Calculated properties

rMS-RPBEl gives AlCo4Ti5 [No. 123] a density of states within about 0.2 eV of the Fermi level of 0.730 states/eV per atom, a spin polarisation near the Fermi level of 34.63 % and a largest spin moment on one atom of 1.097 μB.
DFT (PBEsol) gives Mg6MnAs2 [P-62m] (-0.75% uniaxial strain along [0001]) a density of states within about 0.2 eV of the Fermi level of 0.604 states/eV per atom, a spin polarisation near the Fermi level of -50.77 %, a largest spin moment on one atom of 3.401 μB, an orbital moment of the most magnetic element of 0.033 μB, an energy relative to the unstrained cell of 0.196 meV/atom and a uniaxial stress, positive in tension of -0.404 GPa.